Simulation summary

1. Mo(110), with half a layer of O in threefold hollows (2×1), surface Mo atom (bonded to O and 10 Mo, and to N of the adsorbate; 1.1 Å below the adsorbate-free surface's top heavy atom; Mo-O 2.03 Å, Mo-Mo 2.64 to 3.18 Å, Mo-adsorbate N 2.00 Å) beside intact adsorbed NO, coverage 0.89 per nm²: RPBE ΔSCF on r2SCAN+rVV10 geometries (remark: a bond of the surface opens) core-level Mo 3d5/2 binding energy (from the Fermi level, calibrated to one measured line) 228.03 eV, core-level Mo 3d5/2 binding-energy shift (relative to the substrate's own line) 0.13 eV